First-principles data

Compound & Symmetry & System & Functional & Remark & Result \\
\hline
TaN & P-62m & O substituting for N, 1 in 18 & PBEsol & - & electronic DOS in a window of about ±0.4 eV centered on the Fermi energy 0.148 states/eV per atom \\
monoclinic TaSi$_{3}$C$_{4}$ & Cm & - & PBEsol & - & electronic DOS in a window of about ±0.4 eV centered on the Fermi energy 0.291 states/eV per atom \\
monoclinic ordered Ga$_{0.75}$In$_{0.25}$N(010) surface & Cm & 8.3 Å film & PBE & - & conduction band minimum below the vacuum level 4.53 eV \\
rock-salt lead monoselenide(110) surface & Fm-3m & 13.1 Å film & r2SCAN & - & VBM depth below vacuum 4.82 eV \\
monoclinic Zr$_{2}$TiPdSi$_{4}$ & Pm & Ga$_{Si}$ defect (site 2 of 4), 25% Ga & PBEsol & doubtful: it relaxed to a cell whose proportions differ from the given one's by over 8% & electronic DOS in a window of about ±0.4 eV centered on the Fermi energy 0.547 states/eV per atom \\
TiSi & Cmmm & (100) surface, 3.6 Å film & LDA & doubtful: it includes the strain energy of another functional's geometry & specific surface energy 1.95 J m-2 \\
tetragonal ordered AlAs$_{0.8}$Sb$_{0.2}$ & I-4m2 & - & PBEsol & - & G$_{H}$ 36.58 GPa; VRH Young's modulus 93.03 GPa; C$_{11}$ 124.5 GPa; C$_{12}$ 28.47 GPa; C$_{13}$ 51.25 GPa \\
1T-platinum(IV) selenide & - & nanosheet, 2 layers & PBE+D3(BJ) & - & average nearest-neighbor distance 2.518 angstrom; vertical distance between the top and bottom atoms 7.608 angstrom; mean interlayer distance 4.978 angstrom \\
orthorhombic perovskite barium metatitanate & - & N$_{O}$ defect (next to 2 Ti), 1 in 18 & SevenNet-l3i5+D3(BJ) (machine-learned potential) & - & substitution energy E$_{sub}$ 4.97 eV \\
monoclinic SnGeSi$_{10}$ & Pm & - & PBEsol & - & speed of sound (longitudinal, polycrystalline) 7.193 km/s; polycrystalline shear wave velocity 4.237 km/s; Debye characteristic temperature from elastic data 504.2 K \\
trigonal ordered Hg$_{0.5}$Zn$_{0.5}$S$_{0.5}$Se$_{0.5}$ & P3m1 & V$_{Hg}^{0}$ defect (next to 3 S and 1 Se), 32-atom cell & PBE & - & calculated largest energy gap near the Fermi level 0.474 eV; calculated energy gap between occupied and unoccupied states 0.000 eV \\
Ga2TeSe & P3m1 & - & PBE+D3(BJ) & - & cell parameter a 3.938 angstrom; lattice parameter c 32.41 angstrom \\